Simulation summary

With DFT (r2SCAN), we obtain for Bi5Sn2Ga2Zn2Sb (space group C2) a volume of 33.4 Å³/atom. With hybrid DFT (HSE06), we obtain for tetragonal SiS2 (space group I-42d) (-4.5% uniaxial strain along [001]) a theoretical band gap of 4.29 eV. With DFT (r2SCAN), we obtain for TiSi (space group P4/mmm) a density of 4.402 g/cm³, a mean distance to the nearest neighbour of 2.721 Å, a lattice constant a of 2.737 Å, a lattice constant c of 3.824 Å and a mean distance from the Si site to its 12 nearest neighbours of 2.726 Å. Measurements on TiSi (orthorhombic, Pnma) find a density of 4.34 g/cm³ (printed as specific gravity). Calculations on AlGaB2N4 (space group Amm2) with DFT (PBEsol) yield a longitudinal speed of sound in a polycrystal of 10.71 km/s, a transverse speed of sound in a polycrystal of 6.377 km/s and an elastic Debye temperature of 1042 K. With DFT (PBEsol), we obtain for SnCdAsSb (space group R3m) (+3% uniaxial strain along [0001]) (remark: without LO-TO splitting) a highest zone-center phonon frequency of 214 cm-1. With DFT (r2SCAN), we obtain for PdNi2Se4 (space group Cmmm) a density of 7.104 g/cm³, a mean distance to the nearest neighbour of 2.495 Å, a lattice constant a of 6.989 Å, a lattice constant b of 10.03 Å, a lattice constant c of 3.601 Å and a mean distance from the Se site to its first shell of neighbours of 2.503 Å. Calculations on MgIn2Se4 (space group I-42m) (-0.8% biaxial strain in the (110) plane) with hybrid DFT (HSE06) yield a strain normal to the (110) plane of 0.337 %. With DFT (LDA), we obtain for TaSrNO2 (space group Ima2) a hole mass (harmonic mean over directions) of 0.452 m_e.